First-principles data

Compound & Symmetry & Case & Functional & Remark & Result \\
\hline
magnesium–zinc neutral-atom pair in isolation & - & most stable electronic state found, E = 0 for the dissociated atoms & scalar-relativistic Hartree-Fock & not checked against measurements & potential energy of interaction with the atoms 3 Å apart 0.329 eV \\
Cu & No. 225 & substitutional Al-Si pair (both on Cu sites), supercell of 108 sites, pair distance 3.61 Å, ideal sites 3.57 Å apart, 4 shared host neighbours & DFT-r2SCAN & - & relaxation volume change ΔV$_{rel}$ on pairing -0.2 Å³; largest shift in position of any host atom 0.03 Å; q$_{Bader}$(Al) 1.75 e; closest Al-Cu contact 2.53 Å; off-center displacement of Al 0.02 Å; q$_{Bader}$(Si) 0.11 e \\
a-Si$_3$N$_4$ surface bearing 4.3 NH$_2$ groups and 4.3 NH groups per nm² & - & Mo(CO)6 adsorbed on a full inhibitor layer of hexafluoroacetylacetone (enol) (bound by Hhfac + NH2* → C5HO2F6* + NH3; 1.7 per nm²), less one molecule per cell,, lateral cell area: 1.16 nm² & rev-vdW-DF2//r2SCAN+rVV10 & not checked against measurements; one patch of a glass that a learned potential made; the slab has a lower form & molecular adsorption energy (negative if bound) -0.56 eV \\
low-density a-InGaZnO$_4$ (ρ = 5.53 g/cm³) & - & Zn atom (with a share of the trapped electrons; neighbours O at 1.95, 1.99 and 2.11 Å; nearest metal Zn at 2.52 Å; 2.46 Å from the defect) at an O vacancy holding one H (charge -1; as H on metal; the missing O was bonded to 1 Ga and 3 Zn; nearest metals Zn at 2.0 Å, Ga at 2.2 Å, Zn at 2.5 Å, Zn at 2.5 Å and Zn at 2.7 Å) & LAK on r2SCAN geometries & such values missed their lab check; a learned potential made the glass; it may ionize in a larger cell; metals trap two of the electrons, and in HSE06 such forms are almost never as stable as charge +1 & C_Q(⁶⁷Zn) 31.6 MHz; quadrupolar asymmetry 0.35 \\
hydrogen–magnesium neutral-atom pair in isolation & - & lowest-lying state found, classical elastic scattering, repulsive part of the interaction, vs. relative kinetic energy & scalar-relativistic CCSD(T) & not checked against measurements & momentum-transfer cross section at 100 eV 0.562 Å²; momentum-transfer cross section at 300 eV 0.204 Å²; momentum-transfer cross section at 1000 eV 0.0578 Å² \\
Si dangling bond (backed by two Si and one O) with added H near the interface of La-doped HfO2/SiO2 on Si(001) & - & 0.4 Å inside the Si from interface 4, where its bottom (001) surface meets SiO$_2$ & DFT-HSE06 & one site in one model & total spin moment in charge state 0 0.00 Bohr magnetons \\
monoclinic ZrO2 & P21/c & C on O's site next to Ta on Zr's site, charge -1, at a 4-fold site of O, C1 symmetry & DFT-r2SCAN & - & C–Ta bond length at the defect 1.978 Å; total spin moment m$_{spin}$ 0 Bohr magnetons \\
Nb(CH$_3$)$_3$Cl$_2$ + Si$_2$H$_6$ → NbH(CH$_3$)$_2$Cl$_2$ + CH$_3$SiH$_2$SiH$_3$ (gas-phase ligand exchange) & - & - & PW6B95-D3(BJ)//ωB97X-D3(BJ) & not checked against measurements & activation enthalpy ΔH‡ at 298 K for the singlet pathway from isolated reactants 95.7 kJ/mol \\
noncrystalline SiO$_2$ with a surface Si-CH$_3$ concentration of 4.1 per nm² & - & aniline adsorbed, lateral cell area: 1.45 nm² & transition-state theory on ωB97M-V//r2SCAN+rVV10 & not checked against measurements; one patch of a glass that a learned potential made; the slab may have a lower form & Arrhenius desorption activation energy of the intact molecule at 250 °C 0.80 eV; base-10 logarithm of the rate constant for desorption of the intact molecule in s⁻¹ at 150 °C 7.3; base-10 logarithm of the rate constant for desorption of the intact molecule in s⁻¹ at 250 °C 9.1; base-10 logarithm of the rate constant for desorption of the intact molecule in s⁻¹ at 350 °C 10.4; base-10 logarithm of the rate constant for desorption of the intact molecule in s⁻¹ at 450 °C 11.2 \\
Al(iPr-amd)(C$_2$H$_5$)$_2$* on the mixed Al/Ni termination of NiAl(110) & - & iPr-amd: N,N'-diisopropylacetamidinate & RPBE//rev-vdW-DF2 & the same calculation in rev-vdW-DF2 missed its lab check & ΔE$_{ads}$ (negative for stable adsorption) 0.42 eV; formation energy relative to Al(s), CH$_4$(g), NH$_3$(g) and H$_2$(g) 10.99 eV \\
Ru & P63/mmc & jump of one solute Ni atom into a neighboring Ru vacancy, 2.7 Å jump with fractional vector 1, 1, 0 & r2SCAN + a wind-force scattering model & this method missed its lab check; its sign is often wrong in transition metals & electron-wind coefficient K = Z*$_{wind}$ ρ for current along the jump (negative for a push along the electron flow) -24 micro-ohm cm \\
Ta at the Σ9 (114)[1-10] symmetric tilt grain boundary in bcc Mo & - & one solute atom per 0.84 nm² & DFT-PBEsol & the same calculation in r2SCAN missed its lab check & E$_{seg}$ at the most favorable segregation site, relative to a substitutional site in bulk Mo (negative if bound) -0.41 eV \\
added fluorine atom in amorphous Ta$_4$N$_5$ & - & in one cell, at the highest saddle of the easiest endless path, with nearby atoms Ta 2.00, Ta 2.15, N 2.16, N 2.21 Å away & DFT-r2SCAN & a learned potential made the glass; no mode is imaginary here, as the unstable one also moves the host & lowest of the three F vibrational frequencies with host atoms fixed 98 cm-1; middle of the three F normal-mode frequencies in a rigid host 394 cm-1; highest of the three normal-mode frequencies of fluorine in a rigid host 611 cm-1 \\
gaseous Mo(CO)5(PMe3) & - & name: pentacarbonyl(trimethylphosphine)molybdenum & ωB97M-V//ωB97X-D3(BJ) & - & ΔE for cation relaxation from the neutral equilibrium structure -0.36 eV \\
the reaction TiI2* → TiI* + I* on Al-terminated γ-TiAl(110) & - & - & r2SCAN+rVV10//rev-vdW-DF2 & this method puts whole depositions too far uphill; the energy of spin polarization is rev-vdW-DF2's; the slab's lower magnetic state isn't used & ΔE$_{rxn}$ (species adsorbed separately) 0.74 eV \\
neon–technetium neutral-atom pair in isolation & - & lowest-energy spin-unrestricted solution found & scalar-relativistic r2SCAN & - & ⟨S²⟩ at 1.8 Å 8.77; ⟨S²⟩ at 2 Å 8.77; ⟨S²⟩ at 2.2 Å 8.77; ⟨S²⟩ at 2.4 Å 8.77; ⟨S²⟩ at 2.6 Å 8.76; ⟨S²⟩ at 2.8 Å 8.76 \\
InSb & No. 216 & [100] tensile deformation with full transverse and shear relaxation & RPBE & the same calculation in r2SCAN missed its lab check & ideal tensile strength (ITS, first local maximum in true stress) 7.85 GPa \\
clean Si(111)-2×2 with adatoms & - & gain peak (mostly the symmetric Si-H stretch of SiH2 bonded to two Si) in the infrared difference spectrum (after less before, reacting groups only, field normal to the surface, 20 cm-1 line width) of the step Si2H6(g) → Si2H5* + H* (at an adatom and the nearest rest atom (bare Si and bare Si)), lateral cell size 1.5 nm² & r2SCAN+rVV10 & not checked against measurements; this method's intensities are noisy on Si and Ge, and weak ones by twofold or more; the product may have lower forms & height-matched single-line IR intensity gained per simulation cell 2.7 km/mol \\
the reaction CHNH* → CNH* + H* on Al/Ir-terminated IrAl(110) & - & - & RPBE//rev-vdW-DF2 & - & activation barrier relative to the adsorbed reactant 1.08 eV \\
GaAs (F-43m) with S on 3.7% of the As sites (8.1×10²⁰ cm⁻³) & - & periodic array of neutral dopants, at the undoped r2SCAN lattice, no spin-orbit coupling & DFT-r2SCAN & not checked against measurements & E$_F$ − E$_C$ (rigid-band approximation, undoped host at the same electron concentration) 0.783 eV; N(E$_F$) of the undoped host with rigid bands filled to the same electron concentration 3.8e+21 per eV per cm³ \\
electron-impact fragmentation of RuHCl gas into the cation RuH⁺ and the atomic anion Cl⁻ & - & - & ωB97M-V//ωB97X-D3(BJ) & not checked against measurements; a ground state's spin is unsure & thermodynamic threshold (T = 0 K) 8.10 eV \\
tetragonal GeO$_2$ & - & interstitial As atom (As$_{i}$), lowest-energy structure on the migration pathway & DFT-HSE06 & a rival form or path lies close; not checked against measurements & V$_{rel}$ (q = +3, E$_F$ = VBM) 24.1 Å³; relaxation volume at charge +3, Fermi level at the bottom of the conduction band 49.5 Å³ \\
gaseous LaBr & - & - & PBE0-D3(BJ) & a ground state's spin is unsure & dipole moment of the molecule, μ 4.20 D; HOMO level -4.22 eV; theoretical HOMO-LUMO separation 2.42 eV; vibrational zero-point energy 1.3 kJ/mol; molar entropy under standard conditions of pressure, 298 K 268 J/(mol K); harmonic IR peak position of the most intense band 225 cm-1 \\
α-Al2O3 & R-3c & Br on O's site, with the pure elements as reservoirs & rev-vdW-DF2 with HSE06 band edges & not checked against measurements & E$_{form}$ (E$_F$ at midgap) 9.19 eV; most stable charge state with the Fermi level at midgap 1 e \\
clean (10$\bar{1}$0) surface of AlN & - & C atom (in C5H7O2; bonded to O and 2 C, and to N of the surface) of reacted acetylacetone (enol) (split into C5H7O2 (on Al and N) and H (on N)), at a coverage of 1.08/nm² & r2SCAN ΔSCF on r2SCAN+rVV10 geometries & its lab check passed, but had no case like this; other products may be lower & C 1s XPS binding energy referred to the vacuum level of the surface before adsorption and calibrated to a single measured peak 291.55 eV \\
gaseous BMe2(AsH3) & - & name: (arsine)dimethylboron & ωB97M-V//ωB97X-D3(BJ) & the neutral has a lower form & ΔE for cation relaxation from the neutral equilibrium structure -0.50 eV \\
solid Mo(C4H6F3O)4O (C4H6F3O has SMILES CC(C)([O-])C(F)(F)F) & - & molecular crystal, space group P-1, hypothetical packing copied from the W analogue & rev-vdW-DF2 & - & average molybdenum–oxygen bond length 1.865 Å; shortest intermolecular F···F distance 2.65 Å; shortest intermolecular F···H distance 2.44 Å; shortest intermolecular O···H distance 2.53 Å; shortest intermolecular Mo···O distance 4.30 Å \\
amorphous In-Ga-Zn oxide (In:Ga:Zn = 5:1:3) & - & O atom (bonded to 4 In; 3.65 Å from the defect) at interstitial H (charge -1; as a hydroxyl; nearest metals Zn at 2.7 Å, In at 2.8 Å, In at 2.8 Å, In at 2.8 Å and Zn at 2.9 Å) & DFT-r2SCAN & such values missed their lab check; a learned potential made the glass; it may ionize in a larger cell; metals trap two of the electrons, and in HSE06 such forms are almost never as stable as charge +1; includes a lasting rearrangement of the glass & electric quadrupole coupling constant C_Q of the O-17 nucleus 2.09 MHz; quadrupolar asymmetry 0.57 \\
HCl on an initially clean (110) surface of RuAl & - & coverage 1.00 per nm², reacted: split into Cl (on Al and Ru) and H (on Ru), 1 Cl-H bond opened & vdW-DF2 & the same calculation in r2SCAN+rVV10 missed its lab check; other products may be lower & ΔE$_{ads}$, reactive, from the gas phase (exothermic < 0) -1.59 eV \\
hydroxylated monoclinic HfO2(-111), with 2.3 terminal OH and 2.3 bridging OH per nm² & - & aniline adsorbed, 1.31 nm² cell & transition-state theory on HSE06-D3(BJ)//r2SCAN+rVV10 & not checked against measurements & Arrhenius desorption activation energy of the intact molecule at 250 °C 1.64 eV; base-10 logarithm of the rate constant for desorption of the intact molecule in s⁻¹ at 150 °C -1.4; base-10 logarithm of the rate constant for desorption of the intact molecule in s⁻¹ at 250 °C 2.3; base-10 logarithm of the rate constant for desorption of the intact molecule in s⁻¹ at 350 °C 4.8; base-10 logarithm of the rate constant for desorption of the intact molecule in s⁻¹ at 450 °C 6.6 \\
Ir & No. 225 & (110) equi-biaxial tensile straining with free Poisson relaxation perpendicular to the plane & DFT-PBEsol & not checked against measurements; in r2SCAN an instability sets in before the peak & first-peak true stress of the perfect crystal in biaxial tension 52.7 GPa; nominal equibiaxial strain at the stress maximum 14 % \\
the reaction CHNC(CH3)NC* + O* → CNC(CH3)NC* + OH* on Rh(111) & - & - & r2SCAN+rVV10//rev-vdW-DF2 & not checked against measurements; the slab's lower magnetic state isn't used & ΔE$_{rxn}$ (species adsorbed separately) -0.10 eV \\